Computed values

r2SCAN+rVV10 run on monoclinic Cu2SiS3(010) with a fluorite-type PtIn2(110) overlayer (remark: this method failed a lab check: work of separation) finished: work of separation (WoS) = 0.94 J m-2
r2SCAN+rVV10 run on orthorhombic BaGeO3(001) with an orthorhombic Ag3Sn(021) overlayer (remark: this method failed a lab check: work of separation) finished: work of separation (WoS) = 0.78 J m-2
r2SCAN+rVV10 run on orthorhombic AlInN2(100) [wurtzite (11-20)] with a cubic ZnSe(100) overlayer finished: work of separation (WoS) = 1.60 J m-2, minimum distance across the interface d_min = 1.92 Å, interfacial dipole energy = 0.11 eV
r2SCAN+rVV10 run on B-terminated aluminium diboride-structured ScB2(0001)–CoAl(110) interface finished: interfacial cleavage energy = 4.78 J m-2, adhesion energy Wad (capped at twice the metal's surface energy) = 4.78 J m-2, contact angle (CA) = 38 °, interlayer distance at the interface = 1.82 Å
r2SCAN+rVV10 run on P-3m1 Ta2C(0001) on P-62m SrP(10-10) (remark: this method failed a lab check: work of separation) finished: work of separation (WoS) = 2.65 J m-2
r2SCAN+rVV10 run on TaN-terminated TaN(11−21) (ε-TaN type)–Pb(111) interface finished: interfacial cleavage energy = 1.57 J m-2, adhesion energy Wad (capped at twice the metal's surface energy) = 0.93 J m-2, contact angle (CA) = 0 °, interlayer distance at the interface = 2.36 Å
r2SCAN+rVV10 run on two-layer HfSeS slab (remark: this method failed a lab check: work of separation) finished: reversible work of separation per unit interface area = 0.276 J m-2
r2SCAN+rVV10 run on monoclinic ScNbO4(110) with a post-perovskite CaPtO3(110) overlayer finished: work of separation (WoS) = 2.76 J m-2, minimum distance across the interface d_min = 1.97 Å, interfacial dipole energy = 0.10 eV
r2SCAN+rVV10 run on Nb(110) on YB-ended YB2(11−21) (aluminium diboride structure) (remark: this method failed its lab check) finished: interfacial cleavage energy = 3.68 J m-2, adhesion energy Wad (capped at twice the metal's surface energy) = 3.68 J m-2, contact angle (CA) = 61 °
r2SCAN+rVV10 run on orthorhombic MoO3(100) with an orthorhombic Sb2S3(100) overlayer finished: work of separation (WoS) = 0.20 J m-2, minimum distance across the interface d_min = 3.00 Å, interfacial dipole energy = -0.92 eV
r2SCAN+rVV10 run on P63/mmc Be(0001) on Pmc21 ScAlN2(010) [wurtzite (10-10)] (remark: this method failed a lab check: work of separation) finished: work of separation (WoS) = 2.30 J m-2
r2SCAN+rVV10 run on Fd-3m Ge(100) on I4/mmm Ba2ZnN2(001) finished: work of separation (WoS) = 2.14 J m-2, minimum distance across the interface d_min = 1.94 Å, interfacial dipole energy = 3.77 eV
r2SCAN+rVV10 run on Pm-3m RuAl(110) on I4/mcm CuAl2(211) finished: work of separation (WoS) = 4.03 J m-2, minimum distance across the interface d_min = 2.41 Å, contact potential = 0.61 eV
r2SCAN+rVV10 run on c-BN(110) with a trigonal SrMg2As2(10-11) overlayer finished: work of separation (WoS) = 0.64 J m-2, minimum distance across the interface d_min = 2.14 Å, interfacial dipole energy = -0.67 eV
r2SCAN+rVV10 run on C40 TaGe2(0001) with a C15 MgCu2(111) overlayer finished: work of separation (WoS) = 3.46 J m-2, minimum distance across the interface d_min = 2.41 Å, contact potential = -0.02 eV
r2SCAN+rVV10 run on FeB-structured HfSi(111)–In(101) interface finished: interfacial cleavage energy = 1.66 J m-2, adhesion energy Wad (capped at twice the metal's surface energy) = 1.03 J m-2, contact angle (CA) = 0 °, interlayer distance at the interface = 1.54 Å